Relaxed structures from a DFT study of Ni at the coincidence interface of Ir(111) with Al-terminated α-Al2O3(0001)

They can include metastable forms and reference structures, such as a clean host or a free molecule. Learned potentials proposed many of the starting structures, and made any amorphous part.

A periodic cell (Al32Ir71NiO48, net moment 1.8 μB), relaxed in r2SCAN with the first 28 atoms held:
152
Lattice="8.1561 4.7089 0 -8.1561 4.7089 0 0 0 22.6307" pbc="T T T"
O 1.307 0.859 19.34
O 2.683 3.057 19.34
O -2.771 3.213 19.34
O 0.092 3.15 19.34
O 5.385 3.213 19.34
O -1.395 5.411 19.34
O 6.761 5.411 19.34
O -3.987 5.504 19.34
O 4.17 5.504 19.34
O 1.307 5.568 19.34
O 2.683 7.766 19.34
O 0.092 7.859 19.34
Al -1.358 2.355 19.855
Al -5.436 4.71 19.855
Al 2.72 4.71 19.855
Al -1.358 7.064 19.855
Ir 1.306 0.819 21.893
Ir 2.718 3.076 21.893
Ir -2.772 3.174 21.893
Ir 0.058 3.17 21.893
Ir 5.384 3.174 21.893
Ir -1.36 5.43 21.893
Ir 6.796 5.43 21.893
Ir -4.02 5.525 21.893
Ir 1.306 5.528 21.893
Ir 4.136 5.525 21.893
Ir 2.718 7.785 21.893
Ir 0.058 7.879 21.893
Ir -1.359 2.354 1.435
Ir -5.436 4.709 1.435
Ir 2.718 4.709 1.436
Ir -1.359 7.064 1.438
Ir 0.001 0.001 1.471
Ir -4.077 2.354 1.473
Ir 1.36 2.355 1.482
Ir 4.079 2.354 1.471
Ir -2.716 4.708 1.488
Ir 0.002 4.709 1.471
Ir 5.435 4.708 1.488
Ir 1.36 7.067 1.488
Ir -2.715 1.574 3.66
Ir 0.002 1.573 3.663
Ir 2.719 1.57 3.662
Ir -6.795 3.929 3.663
Ir -4.081 3.925 3.661
Ir -1.354 3.922 3.663
Ir 1.362 3.923 3.662
Ir 4.075 3.923 3.664
Ir -2.719 6.283 3.66
Ir -0.001 6.275 3.66
Ir 2.722 6.276 3.661
Ir -1.352 8.633 3.66
Ir -1.349 0.789 5.907
Ir 1.361 0.791 5.906
Ir -2.718 3.143 5.902
Ir 0.006 3.139 5.905
Ir 2.717 3.137 5.905
Ir 5.441 3.143 5.903
Ir -4.084 5.501 5.907
Ir -1.359 5.494 5.902
Ir 1.36 5.486 5.907
Ir 4.083 5.495 5.902
Ir 0.002 7.847 5.902
Ir 2.719 7.846 5.901
Ni 1.362 2.356 8.043
Ir 0.014 0.015 8.116
Ir -4.076 2.357 8.12
Ir -1.345 2.358 8.08
Ir 4.065 2.359 8.116
Ir -5.443 4.721 8.081
Ir -2.717 4.712 8.088
Ir 0.009 4.694 8.116
Ir 2.716 4.699 8.081
Ir 5.442 4.711 8.088
Ir -1.357 7.063 8.091
Ir 1.361 7.063 8.088
Ir 0.024 1.621 10.241
Ir 2.664 1.564 10.239
Ir 1.394 3.882 10.241
Ir -2.66 1.536 10.293
Ir -6.741 3.91 10.286
Ir -1.397 3.886 10.284
Ir 6.733 3.894 10.299
Ir -4.073 3.992 10.294
Ir 4.067 3.979 10.288
Ir -2.656 6.239 10.3
Ir 2.661 6.248 10.292
Ir 0.007 6.352 10.301
Al 0.008 0.03 12.325
Al 4.051 2.347 12.325
Al -4.077 2.355 12.328
Al 0.022 4.689 12.325
O -1.445 3.917 12.837
O 6.714 3.918 12.816
O -4.045 4.012 12.832
O 4.115 4.004 12.835
O -2.669 6.21 12.815
O 5.497 6.208 12.833
O 2.628 6.264 12.833
O 0.037 6.356 12.814
O 1.411 8.563 12.835
O 2.621 1.564 12.877
O 0.045 1.66 12.878
O 1.416 3.842 12.877
Al -1.358 7.064 13.726
Al -1.356 2.358 13.752
Al -5.44 4.71 13.751
Al 2.722 4.707 13.751
Al 1.361 2.355 14.032
Al -2.718 4.711 14.001
Al 5.44 4.709 14.001
Al 1.36 7.063 14
O -1.37 0.891 14.995
O -2.623 3.092 14.988
O -0.095 3.081 15.011
O -5.442 3.246 14.987
O 2.717 3.253 15.01
O -6.696 5.44 15.011
O -4.162 5.431 14.994
O 3.99 5.436 14.988
O 1.458 5.452 14.994
O -1.363 5.605 14.979
O -2.619 7.798 14.979
O -0.092 7.789 14.979
Al -4.077 2.355 15.845
Al 0.001 4.714 15.847
Al 8.154 4.707 15.847
Al -4.073 7.062 15.847
Al -1.357 2.357 16.335
Al -5.438 4.71 16.335
Al 2.721 4.708 16.335
Al -1.358 7.064 16.323
O 0.006 1.46 17.191
O 2.813 1.629 17.191
O -4.072 3.815 17.187
O 4.09 3.817 17.189
O -1.27 3.988 17.189
O 1.263 3.976 17.191
O 6.889 3.982 17.184
O 0.005 6.171 17.184
O -2.813 6.329 17.184
O 2.812 6.338 17.187
O 5.341 6.329 17.187
O 1.262 8.678 17.189
Al 1.36 2.355 18.171
Al -2.719 4.71 18.17
Al 5.44 4.71 18.17
Al 1.36 7.063 18.17
Al 0.002 0 18.434
Al -4.077 2.355 18.433
Al 4.079 2.356 18.434
Al 0.001 4.71 18.434

A periodic cell (Al32Ir71NiO48, net moment 1.3 μB), relaxed in r2SCAN with the first 28 atoms held:
152
Lattice="8.1561 4.7089 0 -8.1561 4.7089 0 0 0 22.6307" pbc="T T T"
O 1.307 0.859 19.34
O 2.683 3.057 19.34
O -2.771 3.213 19.34
O 0.092 3.15 19.34
O 5.385 3.213 19.34
O -1.395 5.411 19.34
O 6.761 5.411 19.34
O -3.987 5.504 19.34
O 4.17 5.504 19.34
O 1.307 5.568 19.34
O 2.683 7.766 19.34
O 0.092 7.859 19.34
Al -1.358 2.355 19.855
Al -5.436 4.71 19.855
Al 2.72 4.71 19.855
Al -1.358 7.064 19.855
Ir 1.306 0.819 21.893
Ir 2.718 3.076 21.893
Ir -2.772 3.174 21.893
Ir 0.058 3.17 21.893
Ir 5.384 3.174 21.893
Ir -1.36 5.43 21.893
Ir 6.796 5.43 21.893
Ir -4.02 5.525 21.893
Ir 1.306 5.528 21.893
Ir 4.136 5.525 21.893
Ir 2.718 7.785 21.893
Ir 0.058 7.879 21.893
Ir -1.359 2.355 1.442
Ir -5.438 4.71 1.441
Ir 2.719 4.711 1.444
Ir -1.359 7.064 1.441
Ir -4.079 2.354 1.477
Ir 1.36 2.354 1.48
Ir 4.077 2.353 1.477
Ir -2.716 4.708 1.483
Ir 0 4.708 1.477
Ir 5.439 4.71 1.48
Ir 8.154 4.707 1.48
Ir 1.36 7.063 1.48
Ir -2.718 1.571 3.663
Ir 0 1.571 3.664
Ir 2.72 1.57 3.668
Ir -6.796 3.924 3.664
Ir -4.078 3.926 3.663
Ir -1.354 3.922 3.672
Ir 1.361 3.925 3.663
Ir 4.078 3.926 3.663
Ir 6.794 3.922 3.672
Ir -2.717 6.279 3.663
Ir 0.001 6.279 3.663
Ir 2.72 6.283 3.673
Ir -1.356 0.79 5.91
Ir 1.36 0.786 5.909
Ir -5.434 3.138 5.904
Ir -2.721 3.14 5.913
Ir 0 3.143 5.904
Ir 2.722 3.14 5.909
Ir 5.442 3.142 5.9
Ir -4.076 5.496 5.909
Ir -1.359 5.497 5.912
Ir 1.358 5.492 5.913
Ir 4.081 5.493 5.913
Ir 0.006 7.849 5.91
Ir 0.009 0.005 8.137
Ir 1.376 2.346 8.098
Ir -4.082 2.356 8.133
Ir -1.355 2.361 8.098
Ir 4.072 2.351 8.13
Ir -5.436 4.726 8.099
Ir -2.725 4.713 8.102
Ir -0.001 4.705 8.134
Ir 2.718 4.702 8.106
Ir 5.444 4.706 8.089
Ir -1.359 7.071 8.093
Ir 1.367 7.064 8.094
Ir -2.663 1.537 10.315
Ni 2.657 1.537 10.321
Ir 0.013 1.625 10.298
Ir -6.746 3.905 10.297
Ir -1.417 3.896 10.306
Ir 1.424 3.866 10.31
Ir 6.741 3.894 10.303
Ir -4.092 4.009 10.308
Ir 4.071 3.971 10.306
Ir -2.686 6.247 10.306
Ir 2.663 6.247 10.307
Ir 0.003 6.345 10.315
Al 0 0.001 12.328
Al 4.068 2.351 12.321
Al -0.004 4.71 12.327
Al 4.075 7.063 12.328
O 2.626 1.562 12.834
O 0.035 1.658 12.828
O -1.454 3.914 12.836
O 1.418 3.851 12.817
O 6.706 3.916 12.844
O -4.044 4.015 12.819
O 4.114 4.008 12.836
O -2.667 6.207 12.836
O 5.492 6.206 12.835
O 2.625 6.268 12.836
O 0.034 6.366 12.835
O 1.416 8.56 12.831
Al -1.358 2.355 13.744
Al -5.438 4.718 13.737
Al 2.719 4.708 13.743
Al -1.362 7.065 13.746
Al 1.366 2.351 13.997
Al -2.72 4.711 14.006
Al 5.437 4.708 14.008
Al 1.36 7.066 14.007
O -1.364 0.895 14.989
O -2.623 3.091 14.986
O -0.088 3.081 14.983
O -5.44 3.249 14.984
O 2.712 3.251 14.988
O -6.701 5.444 14.987
O -4.168 5.433 14.989
O 1.455 5.444 14.985
O 3.987 5.436 14.988
O -1.365 5.603 14.988
O -2.622 7.799 14.991
O -0.09 7.789 14.99
Al 0.001 0.001 15.847
Al -4.078 2.356 15.847
Al 4.077 2.354 15.846
Al 0 4.708 15.846
Al -1.358 2.354 16.332
Al -5.437 4.709 16.329
Al 2.719 4.709 16.331
Al -1.359 7.064 16.333
O 0.007 1.462 17.185
O 2.81 1.63 17.184
O -4.071 3.815 17.185
O 4.085 3.816 17.185
O -1.268 3.984 17.184
O 1.262 3.974 17.184
O 6.889 3.985 17.185
O 0.007 6.17 17.185
O -2.815 6.327 17.186
O 2.81 6.339 17.184
O 5.34 6.328 17.184
O 1.263 8.682 17.184
Al 1.361 2.355 18.173
Al -2.718 4.709 18.173
Al 5.438 4.709 18.173
Al 1.36 7.064 18.173
Al 0.001 0.001 18.435
Al -4.077 2.355 18.435
Al 4.079 2.355 18.435
Al 0.001 4.71 18.435

A periodic cell (Al32Ir71NiO48, net moment 1.9 μB), relaxed in r2SCAN with the first 28 atoms held:
152
Lattice="8.1561 4.7089 0 -8.1561 4.7089 0 0 0 22.6307" pbc="T T T"
O 1.307 0.859 19.34
O 2.683 3.057 19.34
O -2.771 3.213 19.34
O 0.092 3.15 19.34
O 5.385 3.213 19.34
O -1.395 5.411 19.34
O 6.761 5.411 19.34
O -3.987 5.504 19.34
O 4.17 5.504 19.34
O 1.307 5.568 19.34
O 2.683 7.766 19.34
O 0.092 7.859 19.34
Al -1.358 2.355 19.855
Al -5.436 4.71 19.855
Al 2.72 4.71 19.855
Al -1.358 7.064 19.855
Ir 1.306 0.819 21.893
Ir 2.718 3.076 21.893
Ir -2.772 3.174 21.893
Ir 0.058 3.17 21.893
Ir 5.384 3.174 21.893
Ir -1.36 5.43 21.893
Ir 6.796 5.43 21.893
Ir -4.02 5.525 21.893
Ir 1.306 5.528 21.893
Ir 4.136 5.525 21.893
Ir 2.718 7.785 21.893
Ir 0.058 7.879 21.893
Ir -1.359 2.354 1.444
Ir 2.716 4.707 1.45
Ir 0.001 0.001 1.471
Ir -4.076 2.354 1.471
Ir 1.359 2.354 1.474
Ir 4.079 2.355 1.473
Ir -5.434 4.707 1.45
Ir -2.717 4.709 1.474
Ir 0 4.708 1.471
Ir 5.438 4.71 1.474
Ir -1.359 7.066 1.45
Ir 1.36 7.064 1.476
Ir -2.716 1.571 3.662
Ir 0 1.572 3.663
Ir 2.719 1.572 3.66
Ir -6.8 3.926 3.659
Ir -4.074 3.924 3.664
Ir -1.358 3.922 3.662
Ir 1.358 3.923 3.663
Ir 4.083 3.926 3.66
Ir 6.798 3.927 3.663
Ir -2.719 6.276 3.66
Ir 0.003 6.276 3.66
Ir 2.724 6.282 3.659
Ir -1.357 0.789 5.904
Ir 1.353 0.789 5.907
Ir -5.437 3.142 5.902
Ir -2.713 3.139 5.905
Ir -0.002 3.139 5.904
Ir 2.722 3.143 5.902
Ir -4.079 5.495 5.902
Ir -1.356 5.485 5.906
Ir 1.364 5.495 5.903
Ir 4.087 5.501 5.907
Ir -2.715 7.847 5.902
Ir 0.001 7.848 5.902
Ni -1.356 2.356 8.042
Ir -0.009 0.016 8.115
Ir -4.058 2.36 8.115
Ir 1.351 2.357 8.079
Ir -5.436 4.711 8.092
Ir -2.711 4.699 8.078
Ir -0.002 4.695 8.115
Ir 2.722 4.711 8.092
Ir 5.447 4.72 8.078
Ir -4.074 7.064 8.121
Ir -1.356 7.063 8.092
Ir 1.361 7.066 8.088
Ir -2.664 1.564 10.238
Ir -0.017 1.62 10.238
Ir -1.391 3.881 10.235
Ir 2.66 1.538 10.293
Ir -6.73 3.89 10.301
Ir 1.4 3.884 10.289
Ir 6.743 3.914 10.286
Ir -4.058 3.979 10.288
Ir 4.083 3.993 10.295
Ir -2.658 6.244 10.295
Ir 2.658 6.242 10.298
Ir 0.001 6.353 10.301
Al -0.003 0.032 12.325
Al -4.048 2.343 12.325
Al 4.079 2.355 12.327
Al -0.024 4.691 12.324
O 2.626 1.56 12.832
O 1.41 3.854 12.831
O 6.712 3.918 12.833
O -4.04 4.003 12.832
O 4.117 4.011 12.831
O -2.662 6.203 12.83
O 2.636 6.271 12.818
O 0.035 6.356 12.816
O 1.41 8.566 12.816
O 0.035 1.661 12.88
O -1.454 3.909 12.881
O 5.5 6.205 12.881
Al -5.436 4.707 13.736
Al 2.718 4.711 13.736
Al -1.356 7.065 13.736
Al -1.358 2.355 13.776
Al 1.356 2.356 14.013
Al -2.716 4.705 14.013
Al 5.442 4.713 14.013
Al 1.361 7.064 13.991
O -1.367 0.891 15.014
O -2.622 3.095 15.014
O -0.086 3.08 15.014
O -5.443 3.246 14.98
O 2.714 3.249 14.986
O -6.694 5.441 14.993
O -4.168 5.435 14.986
O 1.456 5.447 14.98
O 3.982 5.433 14.993
O -1.363 5.609 14.992
O -2.621 7.8 14.986
O -0.087 7.79 14.98
Al 4.079 2.355 15.844
Al -8.152 4.707 15.847
Al 0.002 4.713 15.847
Al 4.076 7.063 15.847
Al -1.358 2.355 16.346
Al -5.437 4.71 16.328
Al 2.721 4.71 16.328
Al -1.358 7.063 16.328
O 0.01 1.46 17.194
O 2.811 1.631 17.185
O -4.075 3.817 17.188
O 4.086 3.815 17.185
O -1.267 3.987 17.194
O 1.266 3.977 17.188
O 6.89 3.981 17.188
O 0.009 6.172 17.185
O -2.816 6.328 17.185
O 2.809 6.34 17.185
O 5.339 6.327 17.194
O 1.263 8.681 17.185
Al 1.361 2.356 18.171
Al -2.718 4.71 18.171
Al 5.439 4.709 18.171
Al 1.36 7.064 18.17
Al 0.002 0.001 18.434
Al -4.077 2.355 18.434
Al 4.079 2.355 18.432
Al 0.001 4.71 18.434

A periodic cell (Al32Ir71NiO48, net moment 2 μB), relaxed in r2SCAN with the first 28 atoms held:
152
Lattice="8.1561 4.7089 0 -8.1561 4.7089 0 0 0 22.6307" pbc="T T T"
O 1.307 0.859 19.34
O 2.683 3.057 19.34
O -2.771 3.213 19.34
O 0.092 3.15 19.34
O 5.385 3.213 19.34
O -1.395 5.411 19.34
O 6.761 5.411 19.34
O -3.987 5.504 19.34
O 4.17 5.504 19.34
O 1.307 5.568 19.34
O 2.683 7.766 19.34
O 0.092 7.859 19.34
Al -1.358 2.355 19.855
Al -5.436 4.71 19.855
Al 2.72 4.71 19.855
Al -1.358 7.064 19.855
Ir 1.306 0.819 21.893
Ir 2.718 3.076 21.893
Ir -2.772 3.174 21.893
Ir 0.058 3.17 21.893
Ir 5.384 3.174 21.893
Ir -1.36 5.43 21.893
Ir 6.796 5.43 21.893
Ir -4.02 5.525 21.893
Ir 1.306 5.528 21.893
Ir 4.136 5.525 21.893
Ir 2.718 7.785 21.893
Ir 0.058 7.879 21.893
Ir -1.358 2.355 1.436
Ir -5.437 4.708 1.436
Ir 2.719 4.709 1.439
Ir -1.359 7.063 1.436
Ir 0.001 0 1.476
Ir -4.074 2.353 1.485
Ir 1.359 2.355 1.475
Ir 4.076 2.353 1.485
Ir -2.718 4.71 1.478
Ir 0.001 4.712 1.485
Ir 5.438 4.709 1.475
Ir 1.36 7.064 1.475
Ir -2.712 1.568 3.665
Ir 0.001 1.57 3.662
Ir -6.796 3.926 3.661
Ir -4.08 3.929 3.662
Ir -1.36 3.919 3.661
Ir 1.363 3.921 3.661
Ir 4.082 3.93 3.662
Ir -5.441 6.275 3.666
Ir -2.712 6.279 3.661
Ir 0.001 6.285 3.666
Ir 2.715 6.278 3.661
Ir -1.356 8.633 3.662
Ir -1.351 0.782 5.907
Ir 1.355 0.783 5.906
Ir -5.444 3.144 5.908
Ir -2.719 3.14 5.904
Ir 0.001 3.131 5.908
Ir 2.723 3.139 5.904
Ir 5.447 3.145 5.908
Ir -4.075 5.498 5.904
Ir -1.355 5.492 5.904
Ir 1.359 5.494 5.904
Ir 4.079 5.498 5.904
Ir 0.002 7.857 5.907
Ni 0.003 0.002 8.126
Ir -1.348 2.338 8.087
Ir 1.354 2.34 8.084
Ir -4.077 2.357 8.121
Ir 4.083 2.357 8.122
Ir -5.453 4.712 8.087
Ir -2.716 4.709 8.082
Ir 0.003 4.708 8.12
Ir 2.72 4.711 8.084
Ir 5.458 4.711 8.084
Ir -1.347 7.08 8.087
Ir 1.352 7.081 8.085
Ir -2.648 1.53 10.29
Ir 2.651 1.532 10.29
Ir 0.004 1.643 10.274
Ir -6.732 3.888 10.275
Ir -1.415 3.893 10.292
Ir 1.417 3.891 10.293
Ir 6.734 3.889 10.274
Ir -4.074 3.99 10.293
Ir 4.083 3.99 10.293
Ir -2.661 6.246 10.293
Ir 2.662 6.248 10.292
Ir 0.004 6.359 10.291
Al 0.001 0.001 12.317
Al -4.078 2.356 12.327
Al 4.08 2.356 12.327
Al 0.001 4.708 12.327
O 0.038 1.649 12.841
O 2.629 1.56 12.835
O -1.449 3.913 12.839
O 1.415 3.85 12.84
O 6.711 3.917 12.841
O -4.042 4.009 12.839
O 4.116 4.009 12.84
O -2.662 6.206 12.839
O 5.493 6.206 12.835
O 2.628 6.269 12.839
O 0.037 6.363 12.834
O 1.41 8.562 12.841
Al -1.357 2.353 13.745
Al -5.439 4.709 13.745
Al 2.72 4.71 13.746
Al -1.357 7.066 13.745
Al 1.359 2.354 14.007
Al -2.718 4.709 14.008
Al 5.44 4.709 14.007
Al 1.36 7.066 14.007
O -1.366 0.894 14.993
O -2.621 3.09 14.991
O -0.09 3.08 14.992
O -5.443 3.249 14.991
O 2.713 3.248 14.991
O -6.697 5.446 14.993
O -4.168 5.435 14.991
O 1.457 5.446 14.991
O 3.988 5.435 14.991
O -1.364 5.603 14.991
O -2.62 7.8 14.992
O -0.09 7.788 14.993
Al 0.001 0.001 15.846
Al -4.077 2.355 15.847
Al 4.079 2.355 15.847
Al 0.001 4.709 15.847
Al -1.359 2.355 16.332
Al -5.436 4.71 16.332
Al 2.72 4.71 16.332
Al -1.358 7.064 16.332
O 0.007 1.462 17.187
O 2.811 1.63 17.187
O -4.071 3.816 17.187
O 4.086 3.816 17.187
O -1.267 3.985 17.187
O 1.263 3.974 17.187
O 6.889 3.984 17.187
O 0.007 6.17 17.187
O -2.815 6.328 17.187
O 2.811 6.339 17.187
O 5.341 6.328 17.187
O 1.263 8.683 17.187
Al 1.36 2.355 18.172
Al -2.718 4.71 18.171
Al 5.439 4.709 18.171
Al 1.361 7.064 18.172
Al 0.001 0.001 18.434
Al -4.077 2.355 18.434
Al 4.079 2.355 18.434
Al 0.001 4.709 18.434

A periodic cell (Al32Ir72NiO48, net moment 1.2 μB), relaxed in r2SCAN with the first 28 atoms held:
153
Lattice="8.1561 4.7089 0 -8.1561 4.7089 0 0 0 22.6307" pbc="T T T"
O 1.307 0.859 19.34
O 2.683 3.057 19.34
O -2.771 3.213 19.34
O 0.092 3.15 19.34
O 5.385 3.213 19.34
O -1.395 5.411 19.34
O 6.761 5.411 19.34
O -3.987 5.504 19.34
O 4.17 5.504 19.34
O 1.307 5.568 19.34
O 2.683 7.766 19.34
O 0.092 7.859 19.34
Al -1.358 2.355 19.855
Al -5.436 4.71 19.855
Al 2.72 4.71 19.855
Al -1.358 7.064 19.855
Ir 1.306 0.819 21.893
Ir 2.718 3.076 21.893
Ir -2.772 3.174 21.893
Ir 0.058 3.17 21.893
Ir 5.384 3.174 21.893
Ir -1.36 5.43 21.893
Ir 6.796 5.43 21.893
Ir -4.02 5.525 21.893
Ir 1.306 5.528 21.893
Ir 4.136 5.525 21.893
Ir 2.718 7.785 21.893
Ir 0.058 7.879 21.893
Ir -4.077 2.354 1.448
Ir -1.359 2.354 1.417
Ir -5.436 4.708 1.417
Ir 2.72 4.71 1.417
Ir -1.359 7.063 1.415
Ir 1.36 2.355 1.455
Ir 4.079 2.355 1.45
Ir -8.155 4.709 1.45
Ir -2.719 4.71 1.453
Ir 0.001 4.709 1.45
Ir 5.44 4.71 1.452
Ir 1.36 7.062 1.453
Ir -2.717 1.572 3.616
Ir 0.001 1.57 3.617
Ir -6.795 3.925 3.614
Ir -4.079 3.924 3.616
Ir -1.356 3.924 3.615
Ir 1.361 3.924 3.616
Ir 4.079 3.924 3.615
Ir -5.435 6.279 3.617
Ir -2.719 6.282 3.614
Ir 0 6.276 3.615
Ir 2.723 6.277 3.616
Ir -1.353 8.633 3.615
Ir -1.357 0.783 5.837
Ir -2.729 3.143 5.829
Ir -0.008 3.147 5.826
Ir 2.733 3.145 5.826
Ir -6.795 5.482 5.826
Ir -4.073 5.495 5.837
Ir -1.362 5.499 5.829
Ir 1.36 5.497 5.838
Ir 4.09 5.504 5.829
Ir 0.001 7.841 5.83
Ir 2.726 7.837 5.829
Ir -2.709 7.852 5.83
Ir -1.363 2.361 7.995
Ir 1.363 2.356 7.963
Ir 4.097 2.365 8.025
Ir -5.436 4.701 7.994
Ir -2.712 4.705 8.012
Ir -0.014 4.719 8.025
Ir 2.73 4.712 7.994
Ir 5.435 4.709 8.012
Ir -1.357 7.064 8.021
Ir 1.365 7.07 8.011
Ir 0.004 9.4 8.025
Ir -4.075 2.355 8.069
Ir -0.04 1.532 10.108
Ir 1.35 3.981 10.109
Ir -5.383 6.26 10.109
Ir -2.692 1.563 10.225
Ir -4.083 3.949 10.226
Ir -1.39 3.909 10.208
Ir 4.083 3.958 10.209
Ir -2.682 6.262 10.223
Ir -0.001 6.317 10.222
Ir 2.702 6.26 10.225
Ir -1.391 8.612 10.221
Ir 1.391 8.613 10.209
Ni 1.36 2.356 11.874
Al -0.013 0.022 12.33
Al -4.077 2.355 12.349
Al 0.026 4.711 12.33
Al -4.089 7.042 12.33
O -1.413 3.907 12.894
O 6.708 3.924 12.867
O -4.052 4.011 12.882
O 4.092 3.981 12.895
O -2.672 6.202 12.866
O 5.5 6.214 12.882
O 2.633 6.258 12.882
O 0.045 6.357 12.867
O 1.403 8.595 12.894
O 0.098 1.597 13.115
O 2.647 1.641 13.115
O 1.335 3.827 13.115
Al -1.375 2.365 13.822
Al -5.437 4.69 13.821
Al 2.737 4.719 13.822
Al -1.358 7.064 13.754
Al -2.714 4.712 14.028
Al 5.439 4.705 14.028
Al 1.357 7.066 14.028
Al 1.361 2.355 14.393
O -2.626 3.101 15.033
O -5.448 3.239 15.032
O 3.999 5.435 15.033
O -1.365 5.608 15.02
O -2.615 7.798 15.02
O -0.094 7.786 15.02
O -1.383 0.893 15.053
O -0.123 3.084 15.141
O 2.734 3.275 15.141
O -6.686 5.415 15.141
O -4.158 5.419 15.053
O 1.466 5.462 15.053
Al -4.077 2.355 15.867
Al -0.005 4.745 15.892
Al -4.044 7.051 15.892
Al -0.026 9.396 15.892
Al -1.358 7.064 16.341
Al -1.368 2.362 16.393
Al -5.437 4.698 16.393
Al 2.731 4.715 16.393
O 0.001 1.458 17.23
O 2.817 1.626 17.23
O -4.069 3.812 17.216
O 4.102 3.821 17.23
O -1.28 3.996 17.23
O 1.263 3.981 17.23
O 6.889 3.978 17.209
O 0.002 6.174 17.209
O -2.809 6.331 17.209
O 2.814 6.343 17.216
O 5.336 6.329 17.216
O 1.259 8.666 17.229
Al 1.361 2.355 18.191
Al -2.719 4.712 18.184
Al 5.441 4.709 18.184
Al 1.359 7.062 18.184
Al -4.077 2.355 18.446
Al 4.08 2.358 18.451
Al -8.153 4.708 18.45
Al -0.002 4.709 18.45

A slab (Al32Ir71NiO48, net moment 1.9 μB), relaxed in r2SCAN with the first 28 atoms held:
152
Lattice="8.1561 4.7089 0 -8.1561 4.7089 0 0 0 33.25" pbc="T T F"
O 1.308 0.858 13.185
O 0.092 3.149 13.185
O 2.684 3.057 13.185
O -2.77 3.213 13.185
O 5.386 3.213 13.185
O -1.394 5.411 13.185
O 6.762 5.411 13.185
O -3.986 5.504 13.185
O 4.17 5.504 13.185
O 1.308 5.567 13.185
O 2.684 7.766 13.185
O 0.092 7.858 13.185
Al -1.357 2.355 13.699
Al -5.436 4.709 13.699
Al 2.721 4.709 13.699
Al -1.357 7.064 13.699
Ir 1.307 0.819 15.738
Ir 2.719 3.075 15.738
Ir -2.771 3.173 15.738
Ir 0.058 3.17 15.738
Ir 5.385 3.173 15.738
Ir -1.359 5.43 15.738
Ir 6.797 5.43 15.738
Ir -4.02 5.525 15.738
Ir 1.307 5.528 15.738
Ir 4.136 5.525 15.738
Ir 2.719 7.784 15.738
Ir 0.058 7.879 15.738
Al 0.002 0 6.496
Al -4.076 2.355 6.496
Al 4.08 2.355 6.496
Al 0.002 4.709 6.496
O 2.613 1.553 6.671
O 0.041 1.671 6.671
O 1.43 3.84 6.671
O -1.465 3.908 6.671
O 6.691 3.908 6.671
O -4.037 4.026 6.671
O 4.12 4.026 6.671
O -2.649 6.194 6.671
O 5.508 6.194 6.671
O 2.613 6.262 6.671
O 0.041 6.38 6.671
O 1.43 8.549 6.671
Al -1.357 2.355 7.564
Al -5.435 4.709 7.564
Al 2.721 4.709 7.564
Al -1.357 7.064 7.564
Al 1.361 2.355 7.828
Al -2.717 4.709 7.828
Al 5.439 4.709 7.828
Al 1.361 7.064 7.828
O -1.354 0.888 8.833
O -2.629 3.085 8.833
O -0.089 3.091 8.833
O -5.432 3.243 8.833
O 2.724 3.243 8.833
O -6.707 5.439 8.833
O -4.167 5.445 8.833
O 1.449 5.439 8.833
O 3.989 5.445 8.833
O -1.354 5.597 8.833
O -2.629 7.794 8.832
O -0.089 7.8 8.833
Al 0.002 0 9.713
Al -4.076 2.355 9.713
Al 4.08 2.355 9.714
Al 0.002 4.709 9.714
Al -1.357 2.355 10.162
Al -5.435 4.709 10.162
Al 2.721 4.709 10.162
Al -1.357 7.064 10.162
O 0.007 1.462 11.033
O 2.811 1.628 11.033
O -4.072 3.817 11.033
O 4.085 3.817 11.033
O -1.267 3.982 11.033
O 1.266 3.974 11.033
O 6.89 3.982 11.033
O 0.007 6.171 11.033
O -2.812 6.329 11.033
O 2.812 6.337 11.033
O 5.344 6.329 11.033
O 1.266 8.683 11.033
Al 1.361 2.355 12.015
Al -2.717 4.71 12.015
Al 5.44 4.71 12.015
Al 1.361 7.063 12.015
Al 0.002 0 12.284
Al -4.076 2.355 12.284
Al 4.08 2.355 12.284
Al 0.002 4.709 12.284
Ir 0.001 0.001 17.943
Ir -4.076 2.355 17.947
Ir -1.359 2.354 17.911
Ir -5.435 4.71 17.911
Ir 0.002 4.71 17.944
Ir 2.719 4.71 17.911
Ir -4.076 7.063 17.944
Ir -1.358 7.064 17.915
Ir 1.361 2.356 17.957
Ir -2.714 4.708 17.964
Ir 5.436 4.709 17.964
Ir 1.361 7.068 17.964
Ir -2.714 1.575 20.135
Ir 0.004 1.573 20.135
Ir 2.721 1.572 20.135
Ir -6.794 3.932 20.138
Ir -4.079 3.927 20.135
Ir -1.351 3.923 20.139
Ir 1.363 3.925 20.134
Ir 4.076 3.924 20.139
Ir -2.718 6.284 20.135
Ir 0.001 6.278 20.135
Ir 2.724 6.277 20.136
Ir -1.352 8.635 20.135
Ir -1.347 0.793 22.374
Ir 1.363 0.792 22.376
Ir -5.434 3.14 22.372
Ir -2.717 3.144 22.372
Ir 0.008 3.141 22.376
Ir 2.719 3.14 22.376
Ir 5.442 3.144 22.372
Ir -4.083 5.502 22.374
Ir -1.357 5.496 22.372
Ir 1.363 5.487 22.374
Ir 4.085 5.497 22.372
Ir 0.005 7.849 22.372
Ir 0.014 0.018 24.574
Ir -4.075 2.359 24.575
Ir -1.338 2.36 24.57
Ni 1.364 2.357 24.555
Ir 4.064 2.36 24.574
Ir -5.445 4.729 24.571
Ir -2.718 4.714 24.576
Ir 0.013 4.694 24.575
Ir 2.715 4.696 24.57
Ir 5.445 4.714 24.577
Ir -1.355 7.066 24.57
Ir 1.364 7.063 24.576
Ir -2.71 1.576 26.738
Ir 0.027 1.587 26.709
Ir 2.7 1.586 26.71
Ir -6.792 3.936 26.73
Ir -4.077 3.931 26.738
Ir -1.349 3.923 26.73
Ir 1.365 3.902 26.71
Ir 4.076 3.925 26.731
Ir 6.805 3.929 26.738
Ir -2.717 6.286 26.739
Ir 0.004 6.279 26.738
Ir 2.724 6.277 26.739
